Calculated properties

Within a mean-field microkinetic model on RPBE//rev-vdW-DF2 (worse than guessing on published processes), thermal atomic layer deposition of NiSi on NiSi(010) (Ni/Si-terminated, axes b < a < c), first dose Ni(CH2CHCH2)2, second dose Si3H8 (doses: 10 Pa for 2 s then 100 Pa for 10 s, with 5 s purges) (remark: this model missed its lab check; growth from the precursor alone may be false; the precursor already loosens a ligand as it lands; the model has no sink for the precursor's carbon, so any that stays limits growth; saturation is unsure, as dense layers rebuild the surface; self-limited growth, with solid SiC favoured; the amount may depend on the film's assumed reach; the cycles swing, perhaps falsely, and their mean is taken) is found to have a net Ni gain per ALD cycle at a substrate temperature of 100 °C of 0.41 atoms/nm² and a net Si gain per ALD cycle at a substrate temperature of 100 °C of 0.32 atoms/nm².

Within r²SCAN molecular dynamics, the recoil ejection of MgF from the surface of initially bare MgO(100), then modified (O replaced by 2 F: 2.8 per nm²) (kick along the outward normal to the group MgF as a whole with ligands that it shared with its neighbours, which has 3 Mg-F and 1 F-Mg bonds to the surface and whose Mg is outermost, 1.41 nm² cell at 0 K, one trajectory after a recoil of 15.66 eV) is found to have a potential energy change at 6.51 fs of 0.88 eV, a potential energy change at 13.23 fs of 2.65 eV, a potential energy change at 20.01 fs of 4.31 eV, a potential energy change at 26.69 fs of 5.41 eV, a potential energy change at 35.38 fs of 6.25 eV and a potential energy change at 44.93 fs of 6.73 eV.